First-principles data

crystal & system & functional & remark & result \\
\hline
SiHCl$_3$* dissociation into SiCl$_3$* and H* on Si-terminated TaSi$_2$(10$\bar{1}$2) with 15.7 preadsorbed F atoms per nm² & slab cell with a surface area of 1.53 nm² & r²SCAN+rVV10//rev-vdW-DF2 & the same calculation in rev-vdW-DF2 missed its lab check on clean surfaces' barriers; the layer has a lower arrangement that the search missed; the surface itself rearranges; counts from the reactant's rearranged layer; the top may be too high, as its layer is in a higher form than the reactant's; the search may have missed a lower arrangement of the layer; may include a further rebuilding of the surface & TS energy vs. gas-phase reactant 1.83 eV \\
reaction MoO2(acac)2* → MoO2(CH3C(O)CC(CH3)O)(acac)* + H* on Mo(110) precovered with 1.1 acac per nm² & 1.75 nm² cell, acac: acetylacetonate & r²SCAN+rVV10//rev-vdW-DF2 & the same calculation in rev-vdW-DF2 missed its lab check on clean surfaces' barriers; the barrier may be far too high, as the path may not begin at the reactant's lowest pose; the search may have missed a lower arrangement of the layer & TS energy vs. gas-phase reactant -5.93 eV \\
RhF$_6$(ads) → RhF$_5$(ads) + F(ads) on Si-terminated RhSi(011), MnP structure with axes b < a < c, at an H precoverage of 12.6 nm⁻² & slab cell with a surface area of 1.58 nm² & r²SCAN+rVV10//rev-vdW-DF2 & the same calculation in rev-vdW-DF2 missed its lab check on clean surfaces' barriers; any barrier to entering the layer is left out & TS energy vs. gas-phase reactant -5.64 eV \\
the reaction CH3CH2OH* → CH3CHOH* + H* on Rh(111) precovered with 1.9 (MeCp) per nm² & 1.57 nm² cell & optB88-vdW//rev-vdW-DF2 & the same calculation in rev-vdW-DF2 missed its lab check on clean surfaces' barriers; any barrier to entering the layer is left out & TS energy vs. gas-phase reactant 0.02 eV \\
reaction Ru(acac)3* → Ru(CH3C(O)CC(CH3)O)(acac)2* + H* on Al-terminated RuAl(100) precovered with 11.2 H per nm² & 1.61 nm² cell, acac: acetylacetonate & r²SCAN+rVV10//rev-vdW-DF2 & the same calculation in rev-vdW-DF2 missed its lab check on clean surfaces' barriers; the barrier may be far too high, as the path may not begin at the reactant's lowest pose; any barrier to entering the layer is left out & TS energy vs. gas-phase reactant -2.64 eV \\
the reaction Ru(acac)2(CO)2* → Ru(acac)(CO)2* + acac* on Ru(0001) precovered with 4.4 C2H5 per nm² & 1.59 nm² cell, acac: acetylacetonate & rev-vdW-DF2 & this method missed its lab check on clean surfaces' barriers; the layer rearranges into a higher form than its reference, and a lower one may exist; the search may have missed a lower arrangement of the layer; a lower path may have been missed; any barrier to entering the layer is left out & TS energy vs. gas-phase reactant 0.08 eV \\
MoO$_2$Br$_2$* dissociation into MoO$_2$Br* and Br* on Si-terminated Mo$_3$Si(110) with 11.8 preadsorbed O atoms per nm² & slab cell with a surface area of 1.35 nm² & r²SCAN+rVV10//rev-vdW-DF2 & the same calculation in rev-vdW-DF2 missed its lab check on clean surfaces' barriers; the layer has a lower arrangement that the search missed; the saddle has no imaginary mode on a rigid slab; the surface itself rearranges; the layer rearranges into a higher form than its reference, and a lower one may exist; any barrier to entering the layer is left out & TS energy vs. gas-phase reactant -2.43 eV \\
the reaction Si2Cl6* → 2 SiCl3* on Si-terminated tetragonal MoSi2(112) precovered with 4.8 I per nm² & 1.24 nm² cell & RPBE//rev-vdW-DF2 & the barrier may be too high, as the path starts above the reactants' lowest state; the surface itself rearranges; the layer rearranges into a higher form than its reference, and a lower one may exist & TS energy vs. gas-phase reactant 5.52 eV \\
reaction SiH3N(CH3)2* → SiH2N(CH3)2* + H* on Si-terminated CoSi2(111) precovered with 2.7 Me-amd per nm² & 1.49 nm² cell, Me-amd: N,N'-dimethylacetamidinate & r²SCAN+rVV10//rev-vdW-DF2 & the same calculation in rev-vdW-DF2 missed its lab check on clean surfaces' barriers; the layer has a lower arrangement that the search missed & TS energy vs. gas-phase reactant 0.15 eV \\
decomposition of adsorbed SiH$_3$N(CH$_3$)$_2$ to adsorbed SiH$_2$N(CH$_3$)$_2$ and adsorbed H on silicon-terminated C54 TiSi$_2$(111) with 8.8 preadsorbed bromine atoms per square nanometer & slab cell with a surface area of 1.36 nm² & RPBE//rev-vdW-DF2 & the layer has a lower arrangement that the search missed; the surface itself rearranges; the search may have missed a lower arrangement of the layer; may include a further rebuilding of the surface; the layer is metastable & TS energy vs. gas-phase reactant 2.00 eV \\
the reaction SiH2Cl2* → SiH2Cl* + Cl* on Si-terminated NiSi2(111) precovered with 1.7 PF3 per nm² & 1.15 nm² cell & r²SCAN+rVV10//rev-vdW-DF2 & the same calculation in rev-vdW-DF2 missed its lab check on clean surfaces' barriers; any barrier to entering the layer is left out; only an estimate, as no saddle converged & TS energy vs. gas-phase reactant 0.22 eV \\
reaction SiH3N(CH3)2* → N(CH3)2* + SiH3* on Si-terminated PtSi(011) (axes b < a < c) precovered with 3.8 CH3 per nm² & slab cell with a surface area of 1.58 nm² & rev-vdW-DF2 & this method missed its lab check on clean surfaces' barriers; any barrier to entering the layer is left out & TS energy vs. gas-phase reactant -0.66 eV \\
SiHCl$_3$* dissociation into SiHCl$_2$* and Cl* on Si-terminated NbSi$_2$(10$\bar{1}$2) with 11.7 preadsorbed F atoms per nm² & slab cell with a surface area of 1.53 nm² & r²SCAN+rVV10//rev-vdW-DF2 & the same calculation in rev-vdW-DF2 missed its lab check on clean surfaces' barriers; the layer has a lower arrangement that the search missed; the barrier may be too high, as the path starts above the reactants' lowest state; the surface itself rearranges; counts from the reactant's rearranged layer; the top may be too high, as its layer is in a higher form than the reactant's; may include a further rebuilding of the surface & TS energy vs. gas-phase reactant 1.30 eV \\
decomposition of adsorbed Ta(CH$_3$)$_3$Cl$_2$ to adsorbed Ta(CH$_3$)$_3$Cl and adsorbed Cl on aluminum-terminated Al$_3$Ta(110) with 17.2 preadsorbed aluminum atoms per square nanometer & slab cell with a surface area of 1.4 nm² & RPBE//rev-vdW-DF2 & - & TS energy vs. gas-phase reactant 0.97 eV \\
decomposition of surface-bound CH$_3$CH$_2$OH to surface-bound CH$_2$CH$_2$OH and H on Ir(111) with 7.8 coadsorbed Cl atoms per nm² & slab cell with a surface area of 1.03 nm² & optB88-vdW//rev-vdW-DF2 & the same calculation in rev-vdW-DF2 missed its lab check on clean surfaces' barriers; the barrier may be too high, as the path starts above the reactants' lowest state; the search may have missed a lower arrangement of the layer & TS energy vs. gas-phase reactant 0.69 eV; ΔE$_a$,app (covered − clean), with gas-phase reference states 0.77 eV \\
reaction Ni(acac)2* → Ni(CH3C(O)CC(CH3)O)(acac)* + H* on Al/Ni-terminated NiAl(110) precovered with 4.9 C2H5 per nm² & 1.64 nm² cell, acac: acetylacetonate & RPBE//rev-vdW-DF2 & - & TS energy vs. gas-phase reactant 4.77 eV \\
surface reaction SiF$_4$* → SiF$_3$* + F* on CsCl-type RuSi (110), Ru/Si-terminated, carrying 12.3 F per nm² beforehand & slab cell with a surface area of 0.97 nm² & optB88-vdW//rev-vdW-DF2 & the same calculation in rev-vdW-DF2 missed its lab check on clean surfaces' barriers; the layer has a lower arrangement that the search missed; the surface itself rearranges; counts from the reactant's rearranged layer; may include a further rebuilding of the surface & TS energy vs. gas-phase reactant 1.74 eV \\
reaction ScCp2Cl* → ScCp2* + Cl* on Al/Sc-terminated Al3Sc(111) precovered with 10.3 Sc per nm² & slab cell with a surface area of 2.03 nm² & rev-vdW-DF2 & this method missed its lab check on clean surfaces' barriers; the program warned about an electronic state & TS energy vs. gas-phase reactant -3.18 eV \\
elementary step CoCl$_2$* → CoCl* + Cl* on CoSi(100) (Co/Si termination, Si precoverage 13.7 nm⁻²) & slab cell with a surface area of 1.17 nm² & RPBE//rev-vdW-DF2 & the saddle has no imaginary mode on a rigid slab; the top lies below the separated reactants or products & TS energy vs. gas-phase reactant -2.41 eV; ΔE$_a$,app (covered − clean), with gas-phase reference states -0.31 eV \\